DFT results

compound	theory	remark	activation barrier from the adsorbed reactant [eV]	energy of the transition state relative to the gas-phase reactant [eV]
decomposition of SiI₂* into SiI* and I* over Ni/Si-terminated NiSi(010) (lattice constants ordered b < a < c)	rev-vdW-DF2	this method missed its lab check	0.19	-2.93